With r2SCAN, we obtain for HfSn2O6 (space group Pbcn) a density of 7.86 g/cm³, an energy above competing phases of 24 meV/atom and a cohesive energy of 5.81 eV/atom. Calculations on CoIr₃(112) (space group No. 139) with RPBE yield an adsorption energy of H by RPBE of -0.39 eV, an adsorption energy of S by RPBE of -1.918 eV and an adsorption energy of H less that of S by RPBE of 1.53 eV. With r2SCAN+rVV10, we obtain for Ca₃CuAg(110) (space group No. 26) a surface energy of 0.80 J/m². Calculations on BaCuScTe₃(010) (space group No. 63) with r2SCAN+rVV10 yield a surface energy of 0.64 J/m². Calculations on YCu₂Zn₉ (space group No. 141) with r2SCAN yield a mean energy of a set of vacancies of 1.31 eV. With RPBE, we obtain for As₃Te₄ (space group No. 166) (remark: on (0001)) a double layer's capacitance in RPBE of 14.3 μF/cm² and a potential of zero charge in RPBE of -0.53 V. Calculations on the (118) surface of TaNi7P2 (space group I4/mmm) (no spin) with r2SCAN yield a work function of 4.97 eV. Calculations on an interstitial Ag atom (Agᵢ) in HgCd₃S₄ (space group No. 215) with the study of a defect (r2SCAN+rVV10, against HSE06's band edges) yield a defect's formation energy in mid-gap, under the growth that favours it of 0.58 eV and an interstitial's formation energy in mid-gap, from its element of 0.58 eV. Calculations on Sr₃TeO₄I₂ (space group No. 38) with r2SCAN yield a bulk modulus of 37 GPa. With r2SCAN+rVV10, we obtain for NiAs-type ScTe (space group No. 194) a volume of 25.4 Å³ per atom. Calculations on TaNb₄C₄(001) (space group No. 87) with r2SCAN yield a work function of 3.73 eV. Calculations on Sb₄Te₃Se₃ (space group No. 8) with HSE06+D3 yield a net moment of 0.00 μB per atom. With HSE06, we obtain for GaAlO₃ (space group No. 33) a complexity factor of the electrons in HSE06 of 1, an electron mass in HSE06, in the lightest direction of 0.34 mₑ, an electron mass in HSE06, in the heaviest direction of 0.34 mₑ, a least vertical distance from the electrons' band to the next, near its edge, in HSE06 of 2.3 eV, an assured complexity factor of the electrons in HSE06 of 1 and an assured density-of-states mass of the electrons in HSE06 of 0.33 mₑ. Calculations on Hf5ZrN6 (space group P63/mmc) with r2SCAN yield a bulk modulus of 270 GPa. Calculations on Ba₂GeAs₂ (space group No. 14) with r2SCAN+rVV10 yield an energy of the cheapest swap of two unlike atoms of 1.32 eV. With the study of adsorption in HSE06+D4 (starting from r2SCAN's structures), we obtain for Ir₃Si₂(011̄1) (space group No. 164) an adsorption energy of H by HSE06+D4 of -0.68 eV, an adsorption energy of CO by HSE06+D4 of -2.28 eV and an adsorption energy of H less that of CO by HSE06+D4 of 1.59 eV. Calculations on Mg₃₁RuC₄₈ (space group No. 8) with HSE06 yield a theoretical band gap of 1.80 eV. With HSE06, we obtain for Li₅TiP₃ (space group No. 15) a theoretical band gap of 1.27 eV. With r2SCAN, we obtain for PdPb₂(100) (space group No. 140) a surface energy of 0.54 J/m². Calculations on Zr₃N₄ (space group No. 62) with r2SCAN yield a bulk modulus of 206 GPa. In experiments on Zr3N4 (cubic, I-43d), the bulk modulus is 224 GPa. Calculations on Ga₃AlSb₄ (space group No. 215) with HSE06 yield a theoretical least direct gap of 1.02 eV and a theoretical band gap with spin-orbit coupling of 0.79 eV. With r2SCAN, we obtain for L10 PtCd a density of 15.00 g/cm³, a cohesive energy of 3.78 eV/atom and a states at Fermi level of 0.255 per eV per atom. Calculations on cuprite-type Ag₂O with r2SCAN yield a theoretical band gap of 0.24 eV. Experimentally, it has a band gap of 1.2 eV (300 K). With r2SCAN, we obtain for Zr₂AgCd (space group No. 99) a theoretical band gap of 0.00 eV. With r2SCAN+rVV10, we obtain for BeP₂ (space group No. 15) an energy of formation of -0.40 eV per atom. Calculations on BaTeS3 (space group Pnma) with HSE06 yield a theoretical band gap of 2.71 eV. With r2SCAN, we obtain for the (10-11) surface of Sc2BiTe (space group P63/mmc) a surface energy of 0.72 J/m². With r2SCAN, we obtain for Na₂MgSiO₄(010) (space group No. 7) (remark: about 0.4 eV less on a face of like energy) a semilocal electron affinity of 1.24 eV and a semilocal ionisation energy of 5.80 eV. Calculations on Cr₃Ir₇ (space group No. 11) with r2SCAN yield a bulk modulus of 257 GPa. With HSE06, we obtain for Al₂HfO₅ (space group No. 63) a theoretical band gap of 6.82 eV. With RPBE, we obtain for La₄RhAu₃(001) (space group No. 25) an adsorption energy of N by RPBE of -0.61 eV. Calculations on Ta2Nb3C4 (space group C2/m) with PBEsol yield a density of 10.58 g/cm³, an energy above competing phases of 31 meV/atom and a states at Fermi level of 0.30 per eV per atom.